Simulation summary

Crystal, Method, B_0 [GPa]
scheelite-type EuMoO4, r2SCAN+U, 76